First-principles data

When Ag3SO4F [P-43m, #215] (biaxially strained by -2.4% in the (001) plane) is calculated with DFT-r2SCAN, the mean electron mass is 0.43 m_e. We ran rVV10 on SiH4 [I-43m, #217] (-2.4% biaxial (111) strain at constant perpendicular cell length) (remark: doubtful) and found that its mean electron mass is 0.80 m_e. When the scandium indium tantalum oxide ScInTa2O8 [P2, #3] is calculated with mBEEF, the mean electron mass is 1.47 m_e. When the aluminum titanium oxide Al2TiO5 [Pnnm, #58] is calculated with DFT-r2SCAN, the mean electron mass is 2.22 m_e. When the cesium manganese bromide CsMnBr3 [P63/mmc, #194] is calculated with DFT-r2SCAN (remark: not the ground state), the mean electron mass is 1.47 m_e. When CCl4 [I-42m, #121] is calculated with rVV10, the mean electron mass is 1.55 m_e. We ran DFT-r2SCAN on 2H-BaNiO3 (biaxially strained by -2% in the (0001) plane) and found that its mean electron mass is 1.36 m_e. When K2ZrF4Br2 [I4/mmm] is calculated with DFT (LDA) (remark: doubtful), the mean electron mass is 3.34 m_e. When Bi2Sb2STe5 [R3m, #160] (-1% uniaxial strain parallel to [11-20]) is calculated with rev-vdW-DF2 (remark: doubtful: the gap is so narrow that the bands may be inverted), the mean electron mass is 0.17 m_e. When Mg2ZnSe2Te [Cmc21, #36] is calculated with LMBJ, the mean electron mass is 0.23 m_e. When scheelite-type CaMoO4 [I41/a] (+1.6% biaxial strain in the (100) plane) is calculated with DFT-PBEsol, the mean electron mass is 2.57 m_e. We ran DFT-r2SCAN on SnZn2SeTe2 [P3m1, #156] and found that its mean electron mass is 0.46 m_e. We ran DFT-PBEsol on SrO2 [Pnma] (at 10 GPa) (remark: doubtful) and found that its mean electron mass is 1.11 m_e. When Cu4Hg2SiGeS8 [Amm2, #38] is calculated with DFT-PBEsol (remark: doubtful: the gap is so narrow that the bands may be inverted), the mean electron mass is 0.07 m_e. We ran DFT-r2SCAN on CO2-III [Cmce] and found that its mean electron mass is 0.71 m_e. When CBr4 [I-42m, #121] (at a pressure of 1 GPa) is calculated with DFT (LDA), the mean electron mass is 0.83 m_e. We ran DFT-PBEsol on B8 BeSe (at a pressure of 4 GPa) and found that its mean electron mass is 0.41 m_e. We ran AM05 on NaHgN3O6 [R3, #146] and found that its mean electron mass is 0.36 m_e. We ran HLE17 on the calcium manganese oxide CaMn2O8 [P-3m1, #164] and found that its mean electron mass is 2.26 m_e. When CS2 [R-3c] is calculated with rev-vdW-DF2, the mean electron mass is 1.97 m_e. When the bismuth selenide Bi2Se3 [P31c, #159] (biaxially strained by +2% in the (10-10) plane) is calculated with PBEsol+D3(BJ), the mean electron mass is 0.26 m_e. As measured, unstrained Bi2Se3 (trigonal, R-3m) has an electron mass of 0.15 m_e (density-of-states). We ran MGGAC on the potassium silver oxide KAgO2 [C2/m, #12] and found that its mean electron mass is 0.93 m_e. When LiSbO3 [R-3c, #167] is calculated with DFT-PBEsol, the mean electron mass is 0.52 m_e. When Ga4Al3Sb3As4 [Imm2, #44] is calculated with TM, the mean electron mass is 0.07 m_e. We ran DFT-r2SCAN on the lead zirconium oxide Pb2Zr3O8 [C2/m, #12] and found that its mean electron mass is 1.41 m_e. We ran r2SCAN+rVV10 on LiNbO3-type MgTiO3 (uniaxial ε_[1-100] = +2.25%, ε_⊥ = 0) (remark: doubtful) and found that its mean electron mass is 1.97 m_e. We ran WC on KNaTlPO4 [I-4, #82] and found that its mean electron mass is 0.78 m_e. When AuC2N3 [Cmcm, #63] is calculated with DFT (LDA), the mean electron mass is 0.20 m_e. When 2H-WSe2 is calculated with GFN1-xTB (tight binding), the mean electron mass is 0.56 m_e. We ran DFT-HSE06 on PbAs2S4 [R-3m, #166] and found that its mean electron mass is 0.22 m_e. We ran DFT (LDA) on the zirconium platinum sulfide ZrPtS4 [P2/m, #10] (biaxially strained by +2% in the (100) plane) and found that its mean electron mass is 0.44 m_e. We ran MVS on TiSn3SSe7 [P3m1, #156] and found that its mean electron mass is 0.95 m_e.